DFT results

crystal  system  functional  vacuum-aligned HOMO level of the starting slab [eV]  LUMO level of the slab before the etch step (E_vac = 0) [eV]  transition-state shift in the cell's outward dipole moment, referenced to the surface before the step [e Å]
(101) surface of α-cristobalite SiO2 with a single-silanol density of 4.9 nm⁻²  etch step (*O)3Si(OH) + HCOOH(g) → (*O)2Si(OCHO)(OH) + *OH (HCOOH breaking the Si-O back bond), 1.63 nm² slab model  r²SCAN+rVV10  -8.31  -1.59  0.14